Computed values

Task: estimate the r²SCAN result for an O atom (bonded to 3 In and 1 Ga; 3.18 Å from the defect) at interstitial H (charge +1; as a hydroxyl; nearest metals In at 2.6 Å, In at 2.7 Å, In at 2.7 Å, Zn at 2.7 Å and Zn at 3.6 Å) in amorphous InGaZnO4 of low density (5.24 g/cm³) (remark: such values missed their lab check; a learned potential made the glass).
Answer: ¹⁷O QCC (C_Q) -2.56 MHz and EFG asymmetry parameter η 0.87

Task: estimate the r²SCAN result for an O atom (bonded to 2 In and 2 Zn; 2.87 Å from the defect) at an O vacancy holding two H (charge 0; as two H on metals; the missing O was bonded to 2 In and 2 Zn; nearest metals Zn at 2.0 Å, In at 2.1 Å, In at 2.2 Å, Zn at 2.5 Å and Zn at 3.4 Å) in amorphous 2:1:1 indium-gallium-zinc oxide (remark: such values missed their lab check; a learned potential made the glass).
Answer: ¹⁷O QCC (C_Q) -1.76 MHz and EFG asymmetry parameter η 0.89

Task: estimate the r²SCAN result for an O atom (bonded to 4 Zn; 3.13 Å from the defect) at an O vacancy (charge +2; the missing O was bonded to 2 Ga and 2 Zn; nearest metals Ga at 2.5 Å, Zn at 2.6 Å, Zn at 3.0 Å, Ga at 3.1 Å and Zn at 3.1 Å) in amorphous Ga-Zn oxide (Ga:Zn = 1:1) (remark: such values missed their lab check; a learned potential made the glass).
Answer: ¹⁷O QCC (C_Q) 1.98 MHz and EFG asymmetry parameter η 0.29

Task: estimate the HSE06 on r2SCAN geometries result for an O atom (bonded to 3 Ga; 1.57 Å from the defect) at interstitial H (charge +1; as a hydroxyl; nearest metals Ga at 2.3 Å, Ga at 2.4 Å, Ga at 2.4 Å, Ga at 2.8 Å and Ga at 3.0 Å) in am-Ga2O3 (remark: such values missed their lab check; a learned potential made the glass).
Answer: ¹⁷O QCC (C_Q) 2.72 MHz

Task: estimate the HSE06 on r2SCAN geometries result for an O atom (bonded to 1 In, 1 Ga and 1 Zn; 2.51 Å from the defect) at an O vacancy holding two H (charge 0; as two H on metals; the missing O was bonded to 2 In and 1 Ga; nearest metals In at 1.8 Å, Ga at 1.8 Å, In at 2.3 Å, Ga at 3.1 Å and Ga at 3.2 Å) in amorphous 1:3:2 indium-gallium-zinc oxide (remark: such values missed their lab check; a learned potential made the glass).
Answer: ¹⁷O QCC (C_Q) 4.89 MHz

Task: estimate the HSE06 on r2SCAN geometries result for an O atom (bonded to 2 In and 1 Ga at 1.82 to 2.15 Å) in amorphous indium-gallium oxide (3:1 In:Ga) (defect-free, quenched sample 1) (remark: such values missed their lab check; a learned potential made the glass; the sign means little, as η is near 1).
Answer: ¹⁷O QCC (C_Q) 4.54 MHz

Q: What does HSE06 on r2SCAN geometries give for an O atom (bonded to 4 In; 3.10 Å from the defect) at an O vacancy (charge +2; the missing O was bonded to 2 In and 1 Zn; nearest metals In at 2.0 Å, In at 2.1 Å, Zn at 2.8 Å, Zn at 3.3 Å and Zn at 3.5 Å) in amorphous In-Zn oxide (In:Zn = 1:1) (remark: such values missed their lab check; a learned potential made the glass)?
A: The ¹⁷O QCC (C_Q) is -1.01 MHz.

Task: estimate the LAK on r2SCAN geometries result for an O atom (bonded to 2 In and 2 Zn; to 3 In and 2 Zn without the defect; 3.13 Å from the defect) at interstitial H (charge -1; as a hydroxyl; nearest metals Ga at 2.3 Å, Zn at 2.5 Å, Ga at 2.6 Å, In at 2.8 Å and In at 2.8 Å) in amorphous 3:2:1 indium-gallium-zinc oxide (remark: such values missed their lab check; a learned potential made the glass; metals trap two of the electrons, and in HSE06 such forms are almost never as stable as charge +1; includes a lasting rearrangement of the glass).
Answer: ¹⁷O QCC (C_Q) 1.92 MHz

Task: estimate the HSE06 on r2SCAN geometries result for an O atom (bonded to 1 In, 1 Ga and 1 Zn at 1.87 to 2.16 Å) in amorphous In-Ga-Zn oxide (In:Ga:Zn = 3:1:2) (defect-free, quenched sample 6) (remark: such values missed their lab check; a learned potential made the glass).
Answer: ¹⁷O QCC (C_Q) 3.18 MHz

Q: What does LAK on r2SCAN geometries give for an O atom (neighbours In at 2.10 Å (which has 5 O), In at 2.16 Å (4 O), In at 2.26 Å (6 O), In at 2.45 Å (6 O); 2.27 Å from the defect) at an O vacancy (charge +2; the missing O was bonded to 3 In; nearest metals In at 2.1 Å, In at 2.2 Å, In at 2.3 Å, In at 3.2 Å and In at 3.3 Å) in amorphous In-Ga-Zn oxide (In:Ga:Zn = 3:1:1) (remark: such values missed their lab check; a learned potential made the glass)?
A: The ¹⁷O QCC (C_Q) is 2.81 MHz and the EFG asymmetry parameter η is 0.52.

Task: estimate the r²SCAN result for an O atom (bonded to 1 In, 1 Ga and 1 Zn; 3.81 Å from the defect) at an O vacancy holding one H (charge +1; as H on metal; the missing O was bonded to 1 In and 2 Ga; nearest metals Ga at 1.8 Å, In at 1.9 Å, Ga at 2.2 Å, Ga at 3.6 Å and Ga at 3.7 Å) in amorphous In-Ga-Zn oxide (In:Ga:Zn = 1:2:1) (remark: such values missed their lab check; a learned potential made the glass; includes a lasting rearrangement of the glass).
Answer: ¹⁷O QCC (C_Q) 5.62 MHz and EFG asymmetry parameter η 0.24

Task: estimate the LAK on r2SCAN geometries result for an O atom (bonded to 2 In and 1 Ga; 2.34 Å from the defect) at an O vacancy holding two H (charge +2; as one H on metal and a hydroxyl; the missing O was bonded to 2 In, 1 Ga and 1 Zn; nearest metals In at 2.1 Å, Zn at 2.2 Å, In at 2.2 Å, Ga at 2.4 Å and Ga at 3.7 Å) in amorphous 10:1:1 indium-gallium-zinc oxide (remark: such values missed their lab check; a learned potential made the glass).
Answer: ¹⁷O QCC (C_Q) 4.08 MHz